DFT results

A Ga atom (bonded to 4 O at 1.78 to 1.91 Å) in amorphous In-Ga oxide (In:Ga = 2:1) (defect-free, quenched sample 7) was studied in r2SCAN with semicore states (remark: such values missed their lab check; a learned potential made the glass), where its gallium-71 quadrupolar coupling C_Q equals -25.9 MHz. A Ga atom (bonded to 4 O; to 5 O without the defect; 2.28 Å from the defect) at interstitial H (charge +1; as a hydroxyl; nearest metals Ga at 2.3 Å, Ga at 2.6 Å, Ga at 2.8 Å, Ga at 2.8 Å and Ga at 2.8 Å) in amorphous In-Ga mixed oxide with a molar In-to-Ga ratio of 1:5 was studied in r²SCAN (remark: such values missed their lab check; a learned potential made the glass), where its gallium-71 quadrupolar coupling C_Q equals 17.8 MHz and its electric field gradient asymmetry parameter equals 0.34. A Ga atom (bonded to 5 O; to 4 O without the defect; 3.38 Å from the defect) at an O vacancy with one H 2.2 Å away (charge -1; as H on metal; the missing O was bonded to 1 Ga and 3 Zn; the metals nearest to the vacant site are Zn at 1.5 Å, Zn at 1.9 Å, Zn at 2.1 Å, Ga at 2.3 Å and Ga at 3.4 Å) in amorphous Ga-Zn mixed oxide with a molar Ga-to-Zn ratio of 1:1 was studied in LAK on r2SCAN geometries (remark: such values missed their lab check; a learned potential made the glass; the structure isn't a minimum in HSE06; metals trap two of the electrons), where its gallium-71 quadrupolar coupling C_Q equals -16.4 MHz. Within r²SCAN, a Ga atom (bonded to 4 O; 3.82 Å from the defect) at interstitial H (charge +1; as a hydroxyl; nearest metals Ga at 2.4 Å, Zn at 2.5 Å, Ga at 3.0 Å, Ga at 3.1 Å and Ga at 3.2 Å) in amorphous Ga-Zn oxide (Ga:Zn = 5:1) (remark: such values missed their lab check; a learned potential made the glass; the sign means little, as η is near 1) is found to have a gallium-71 quadrupolar coupling C_Q of -16.7 MHz and an electric field gradient asymmetry parameter of 0.99.